Calculated properties

Q: What does DFT-HSE06 give for a neutral Ag vacancy (next to 6 Ag and 8 Ca) in Ca4Ag3Ge (R-3m) (32-atom cell)?
A: The DOS within ~0.4 eV of EF is 0.357 states/eV per atom.